MgGe3S2Se2 [R-3m] by HISS → volume 20.5 Å³ per atom
TlInSeCl6 [I-4], uniaxially strained by -1.6% along [001] by evGW@r²SCAN → calculated band gap 4.11 eV